Simulation summary

Ga₄TeSe₃ (P3̄m1, #164) (P3̄m1 site ordering, fraction of unlike pairs = 17%) was studied in rev-vdW-DF2, where its formation energy equals -0.48 eV per atom. Within PBE+D3(BJ), Ga₈Te₂Se₅S (P3m1, #156) (-1% [112̄0] uniaxial strain) is found to have an electron effective mass of 0.12 electron masses.